First-principles data

| crystal | system | theory | remark | result |
|---|---|---|---|---|
| La on Hf's site in a stack of amorphous HfO2 between W(110) electrodes with 6.2 more O per nm² | interface 1, 2.7 Å from the electrode's outermost plane, site with 7 O neighbours, 8.8×10¹³ per cm² | LAK | one site in one model | ΔN_Bader of the electrode due to the defect (positive for electrons gained) -0.11; Bader charge of the La atom 2.12 e |
| Ti-for-Hf substitution in a metal-insulator-metal structure of monoclinic HfO2(010) with Mo(110) contacts and 5.6 nm⁻² of excess O | 7-fold O-coordinated site in m-HfO2, 3.2 Å from the electrode's outermost plane at interface 1, 9.4×10¹³ cm⁻² | LAK | one site in one model | ΔN_Bader of the electrode due to the defect (positive for electrons gained) -0.06; Bader charge of the Ti atom 2.36 e |
| La_Zr in an MIM capacitor (orthorhombic Hf0.5Zr0.5O2 insulator, TiN(111) electrodes) | interface 1, 2.5 Å from the electrode's outermost plane, site with 6 O neighbours, 6.3×10¹³ per cm² | r2SCAN | one site in one model | ΔN_Bader of the electrode due to the defect (positive for electrons gained) 0.18; closest-neighbor bond length of the La atom, to O 2.3 Å; Bader charge of the La atom 1.89 e |
| Nb on Si's site in a stack of amorphous SiO2 between Ru(0001) electrodes with 1.1 more O per nm² | interface 1, 2.5 Å from the electrode's outermost plane, site with 4 O neighbours, 10.5×10¹³ per cm² | PBEsol | one site in one model | ΔN_Bader of the electrode due to the defect (positive for electrons gained) 0.34; Bader charge of the Nb atom 2.44 e |